Computed values

orthorhombic BaSrMgAsP (space group Cmc2<sub>1</sub>, #36) by r²SCAN+rVV10 → electron effective mass along a 0.26 m₀, electron effective mass along [010] 0.95 m₀, m<sub>e</sub>* along c 1.0 m₀
monoclinic Fe<sub>3</sub>V(PO<sub>4</sub>)<sub>4</sub> (space group Pm, #6) by r²SCAN+U → electron effective mass along [010] 2.7 m₀, electron effective mass along a 13 m₀
tetragonal Rb<sub>3</sub>ZnH<sub>5</sub> (space group I4/mcm, #140) by r2SCAN meta-GGA → m<sub>n</sub>* parallel to the (001) plane 1.1 m₀, m<sub>e</sub>* along c 0.51 m₀
tetragonal Ba<sub>2</sub>CuF<sub>6</sub> (space group I4/mmm, #139) by r2SCAN meta-GGA → m<sub>n</sub>* parallel to the (001) plane 3.8 m₀
orthorhombic AuHI (space group Fmmm, #69) by r²SCAN+rVV10 → electron effective mass along a 0.32 m₀, m<sub>e</sub>* along c 0.50 m₀, electron effective mass along [010] 1.1 m₀
TlSH (space group Cmcm) by r2SCAN meta-GGA → electron effective mass along a 0.24 m₀, m<sub>e</sub>* along c 0.27 m₀, electron effective mass along [010] 0.72 m₀
triclinic Mn<sub>3</sub>Fe<sub>2</sub>W(PO<sub>4</sub>)<sub>6</sub> (space group P1, #1) by r²SCAN+U → m<sub>e</sub>* (8° from [001]) 4.9 m₀, CB effective mass m<sub>e</sub>* at 14° from the a* direction 22 m₀
rhombohedral Na<sub>3</sub>CaMg<sub>3</sub>AlF<sub>14</sub> (space group R-3m, #166) by r2SCAN meta-GGA → m<sub>n</sub>* parallel to the (001) plane 0.56 m₀, m<sub>e</sub>* along c 0.57 m₀
monoclinic CaSnP<sub>4</sub>O<sub>12</sub> (space group C2/c, #15) by r2SCAN meta-GGA → m<sub>e</sub>* (8° from [100]) 1.5 m₀, electron effective mass along [010] 4.9 m₀, electron effective mass m<sub>e</sub>* at 8° from the (001) normal 6.2 m₀
monoclinic K<sub>3</sub>PmSb<sub>2</sub>Te<sub>6</sub> (space group C2/m, #12) by r²SCAN+rVV10 → electron effective mass along [010] 0.36 m₀, electron effective mass along a 0.38 m₀, out-of-plane (⊥ ab) electron effective mass m* 3.8 m₀
trigonal CsBaCrH<sub>6</sub> (space group P3m1, #156) by r2SCAN meta-GGA → m<sub>n</sub>* parallel to the (001) plane 1.5 m₀, m<sub>e</sub>* along c 1.2 m₀
tetragonal Ca<sub>4</sub>GeP<sub>4</sub> (space group P4<sub>2</sub>/nmc, #137) by r2SCAN meta-GGA → m<sub>n</sub>* parallel to the (001) plane 0.44 m₀, m<sub>e</sub>* along c 0.89 m₀
trigonal NaMnCrCl<sub>6</sub> (space group P-31c, #163) by r²SCAN+U → m<sub>n</sub>* parallel to the (001) plane 16 m₀, m<sub>e</sub>* along c 22 m₀
Sr5CaAl2O8F2 (space group Fmm2) by r2SCAN meta-GGA → m<sub>e</sub>* along c 0.43 m₀, electron effective mass along a 0.43 m₀, electron effective mass along [010] 0.44 m₀
K3H2At3 (space group P-1) by r²SCAN+rVV10 → electron effective mass at 15° from [1−10] 0.35 m₀, electron effective mass at 29° from [110] 0.36 m₀, electron effective mass at 3° from [11−1] 0.85 m₀
rhombohedral Y<sub>3</sub>BiRu<sub>4</sub>O<sub>14</sub> (space group R-3m, #166) by r2SCAN meta-GGA → m<sub>n</sub>* parallel to the (001) plane 2.7 m₀, m<sub>e</sub>* along c 1.8 m₀
triclinic Dy<sub>2</sub>CuGe<sub>4</sub>O<sub>12</sub> (space group P-1, #2) by r2SCAN meta-GGA → electron effective mass at 12° from [1−10] 4.1 m₀, electron effective mass m<sub>e</sub>* at 5° from the (001) normal 10 m₀, electron effective mass at 11° from [110] 32 m₀
orthorhombic SrAg<sub>2</sub>HfF<sub>8</sub> (space group Pmmm, #47) by r2SCAN meta-GGA → electron effective mass along [010] 0.53 m₀, m<sub>e</sub>* along c 0.61 m₀, electron effective mass along a 0.63 m₀
tetragonal Nb<sub>9</sub>VO<sub>25</sub> (space group I-4, #82) by r2SCAN meta-GGA → m<sub>n</sub>* parallel to the (001) plane 9.0 m₀, m<sub>e</sub>* along c 0.64 m₀
orthorhombic ZnNpO<sub>4</sub> (space group Cmmm, #65) by r2SCAN meta-GGA → m<sub>e</sub>* along c 1.6 m₀, electron effective mass along a 7.4 m₀, electron effective mass along [010] 12 m₀
β-copper mercury iodide (space group I-42m, #121) by r²SCAN+rVV10 → m<sub>n</sub>* parallel to the (001) plane 0.24 m₀, m<sub>e</sub>* along c 0.40 m₀
monoclinic RbCeBr<sub>5</sub> (space group C2/c, #15) by r²SCAN+rVV10 → m<sub>e</sub>* along c 46 m₀
monoclinic SrMg<sub>2</sub>Ga<sub>2</sub>N<sub>4</sub> (space group Cm, #8) by r2SCAN meta-GGA → electron effective mass along [010] 0.22 m₀, m<sub>e</sub>* (10° from [100]) 0.23 m₀, electron effective mass m<sub>e</sub>* at 10° from the (001) normal 0.25 m₀
orthorhombic CsHgAlF<sub>6</sub> (space group Imma, #74) by r2SCAN meta-GGA → electron effective mass along a 0.61 m₀, m<sub>e</sub>* along c 0.93 m₀, electron effective mass along [010] 0.98 m₀
monoclinic Ba<sub>2</sub>SnS<sub>4</sub> (space group P2<sub>1</sub>/c, #14) by r²SCAN+rVV10 → electron effective mass at 6° from [101] 0.40 m₀, electron effective mass along [010] 0.50 m₀, electron effective mass at 15° from [10−1] 0.80 m₀
monoclinic Hg<sub>2</sub>P<sub>2</sub>Se<sub>6</sub> (space group C2/c, #15) by r²SCAN+rVV10 → m<sub>e</sub>* (4° from [100]) 0.27 m₀, electron effective mass along [010] 0.52 m₀, electron effective mass m<sub>e</sub>* at 4° from the (001) normal 0.55 m₀
monoclinic BaCuAs<sub>2</sub>O<sub>7</sub> (space group P2<sub>1</sub>/c, #14) by r2SCAN meta-GGA → electron effective mass m<sub>e</sub>* at 18° from the (001) normal 40 m₀
orthorhombic CdZnS<sub>2</sub> (space group Pmc2<sub>1</sub>, #26) by r2SCAN meta-GGA → m<sub>e</sub>* along c 0.18 m₀, electron effective mass along [010] 0.19 m₀, electron effective mass along a 0.19 m₀
tetragonal ZrW<sub>4</sub>O<sub>12</sub> (space group I4/mmm, #139) by r²SCAN+U → m<sub>n</sub>* parallel to the (001) plane 0.73 m₀, m<sub>e</sub>* along c 0.30 m₀
monoclinic Na<sub>2</sub>PuS<sub>3</sub> (space group C2/m, #12) by r2SCAN meta-GGA → m<sub>e</sub>* (9° from [100]) 5.2 m₀, electron effective mass along [010] 24 m₀, electron effective mass m<sub>e</sub>* at 9° from the (001) normal 35 m₀
monoclinic RbSeO<sub>2</sub>F (space group P2<sub>1</sub>/m, #11) by r2SCAN meta-GGA → electron effective mass along a 0.46 m₀, electron effective mass along [010] 5.9 m₀
trigonal Cs<sub>2</sub>LiRuCl<sub>6</sub> (space group P-3m1, #164) by r²SCAN+rVV10 → m<sub>n</sub>* parallel to the (001) plane 8.0 m₀